Simulation summary

At the r²SCAN level, rhombohedral KPt2Se3 [R-3m, #166] shows a ρ of 7.16 g cm⁻³, a decomposition energy (negative if stable) of -58 meV atom⁻¹ and an E_coh of 4.05 eV atom⁻¹.